First-principles data

| Crystal | Space group | System | Functional | Remark | Result |
|---|---|---|---|---|---|
| Cu2LaSi2 | #139 | (001) top surface, current along [100], single crystal with fully diffuse surfaces | r2SCAN + a Boltzmann size-effect model | not checked against measurements; its bulk resistivity comes from a calculation that missed its lab check | thin-film resistivity at 295 K (5 nm thick) 23.1 μΩ cm; thin-film resistivity at 295 K (10 nm thick) 18.6 μΩ cm; thin-film resistivity at 295 K (20 nm thick) 16.0 μΩ cm |
| Au2Ca | #74 | averaged over orientations, single crystal with fully diffuse surfaces | r2SCAN + a Boltzmann size-effect model | not checked against measurements; its bulk resistivity comes from a calculation that missed its lab check | thin-film resistivity at 295 K (5 nm thick) 29.5 μΩ cm; thin-film resistivity at 295 K (10 nm thick) 21.6 μΩ cm; thin-film resistivity at 295 K (20 nm thick) 17.3 μΩ cm; thin-film resistivity at 295 K (50 nm thick) 14.7 μΩ cm |
| TaIr | Pmma | averaged over orientations, single crystal with fully diffuse surfaces | PBEsol + a Boltzmann size-effect model | not checked against measurements; its bulk resistivity comes from a calculation that missed its lab check; the lattice has imaginary phonons at 295 K in one or more functionals | thin-film resistivity at 295 K (5 nm thick) 42.0 μΩ cm; thin-film resistivity at 295 K (10 nm thick) 36.8 μΩ cm; thin-film resistivity at 295 K (20 nm thick) 34.3 μΩ cm; thin-film resistivity at 295 K (50 nm thick) 32.9 μΩ cm |
| YCoGe2 | Cmcm | averaged over orientations, single crystal with fully diffuse surfaces | r2SCAN + a Boltzmann size-effect model | not checked against measurements; its bulk resistivity comes from a calculation that missed its lab check | thin-film resistivity at 295 K (5 nm thick) 50.1 μΩ cm; thin-film resistivity at 295 K (10 nm thick) 39.8 μΩ cm; thin-film resistivity at 295 K (20 nm thick) 34.5 μΩ cm; thin-film resistivity at 295 K (50 nm thick) 31.6 μΩ cm |